Calculated properties

Formula; Space group; System; Theory; Remark; Result
lanthanum lutetium copper oxide LaLuCu2O4; P-3m1; -; GAM; -; softest optical mode frequency at q = 0 (negative if unstable) 21.99 cm^-1
Y4S3O4; Amm2; -; SevenNet-l3i5 (machine-learned potential); -; softest optical mode frequency at q = 0 (negative if unstable) 71.31 cm^-1
ordered Hf0.5Ti0.5VN2; Pmm2; -; PET-OMat-S (machine-learned potential); -; softest optical mode frequency at q = 0 (negative if unstable) -207.6 cm^-1
SrTlO6Br; P312; -; MACE-MPA-0 (machine-learned potential); -; softest optical mode frequency at q = 0 (negative if unstable) 58.11 cm^-1
YTaGe; P4/nmm; -; MACE-MPA-0 (machine-learned potential); -; softest optical mode frequency at q = 0 (negative if unstable) 97.26 cm^-1
ordered YTa0.5Nb0.5Pb; P-4m2; -; HSE03; -; softest optical mode frequency at q = 0 (negative if unstable) 62.20 cm^-1
Mo2VSi2; P4/mbm; -; PET-OMAD-S (machine-learned potential); -; softest optical mode frequency at q = 0 (negative if unstable) -93.85 cm^-1
CoIrCuZn; F-43m; -; PET-OMat-S (machine-learned potential); -; softest optical mode frequency at q = 0 (negative if unstable) 127.1 cm^-1
ordered Hg0.5Cd0.5S0.5Te0.5; R3m; -1% (0001) biaxial strain; PET-OMat-S (machine-learned potential); -; softest optical mode frequency at q = 0 (negative if unstable) 15.25 cm^-1
In2GaP2As; I4mm; -; MACE-MPA-0 (machine-learned potential); -; softest optical mode frequency at q = 0 (negative if unstable) -87.86 cm^-1
zirconium zinc silicide Zr3Zn4Si2; P-62m; -; HSE06; -; softest optical mode frequency at q = 0 (negative if unstable) 99.53 cm^-1
RhNiPt2Al4; Imm2; -; PBEsol; -; softest optical mode frequency at q = 0 (negative if unstable) 62.79 cm^-1
ZrSiTe; -; ultrathin sheet, uniaxially strained by +1% along a shortest lattice vector; PBEsol; -; softest optical mode frequency at q = 0 (negative if unstable) 65.82 cm^-1
In4AlN2As3; Cm; -; MACE-MPA-0 (machine-learned potential); doubtful; softest optical mode frequency at q = 0 (negative if unstable) 28.53 cm^-1
Rh2CoRuAl4; R-3m; -; PET-OMat-S (machine-learned potential); -; softest optical mode frequency at q = 0 (negative if unstable) 144.1 cm^-1
CdAlPS; R3m; -; PBEsol; -; "softest optical mode frequency at q = 0 (negative if unstable) 66.70 cm^-1; mean electronic dielectric constant ε_∞ 7.226; n_avg (long-wavelength limit, mean over directions) 2.688"
Zr2AuNiCu2In2; P-4m2; -; PET-OMat-S (machine-learned potential); -; softest optical mode frequency at q = 0 (negative if unstable) 47.19 cm^-1
NiCu9 intermetallic; Cm; -; MEAM (force field); -; softest optical mode frequency at q = 0 (negative if unstable) 96.71 cm^-1
cesium rubidium zinc hydride CsRbZnH4; Cmcm; -; PET-OMat-S (machine-learned potential); -; softest optical mode frequency at q = 0 (negative if unstable) -468.1 cm^-1
Ba3Ge2Si2; Immm; -; PET-OMat-S (machine-learned potential); -; softest optical mode frequency at q = 0 (negative if unstable) 30.71 cm^-1
Pd6CuAu intermetallic; P2/m; -; PET-OMat-S (machine-learned potential); -; softest optical mode frequency at q = 0 (negative if unstable) 53.98 cm^-1
ordered In0.8Al0.2P0.6As0.4; Imm2; -; PBEsol; -; softest optical mode frequency at q = 0 (negative if unstable) 50.56 cm^-1
PtCuAl3; I4mm; -; PET-OMat-S (machine-learned potential); -; softest optical mode frequency at q = 0 (negative if unstable) 91.89 cm^-1
CeMgPO; R-3m; -; MACE-MPA-0 (machine-learned potential); -; softest optical mode frequency at q = 0 (negative if unstable) 86.62 cm^-1
CaAu2Al; P63/mmc; -; PET-OMAD-S (machine-learned potential); -; softest optical mode frequency at q = 0 (negative if unstable) 53.34 cm^-1
ordered Ge0.5Si2Sn0.5C2; I-4; -; PET-OMat-S (machine-learned potential); -; softest optical mode frequency at q = 0 (negative if unstable) 169.8 cm^-1
Ir2CoAl3; P4/mmm; -; MACE-MPA-0 (machine-learned potential); -; softest optical mode frequency at q = 0 (negative if unstable) 87.94 cm^-1
δ-U2Ti; -; -; PET-MAD-S 1.6 (machine-learned potential); -; softest optical mode frequency at q = 0 (negative if unstable) 34.20 cm^-1
CoPdFe6Pt2Ni6; Cm; -; PET-OMat-S (machine-learned potential); -; softest optical mode frequency at q = 0 (negative if unstable) 107.0 cm^-1
B6P3BiSb2; P3m1; -; MACE-MPA-0 (machine-learned potential); -; softest optical mode frequency at q = 0 (negative if unstable) 56.20 cm^-1
hexagonal diamond (C); -; -; LDA; -; softest optical mode frequency at q = 0 (negative if unstable) 515.9 cm^-1
HgB2GeO6; R-3; -; MACE-MPA-0 (machine-learned potential); -; softest optical mode frequency at q = 0 (negative if unstable) 100.5 cm^-1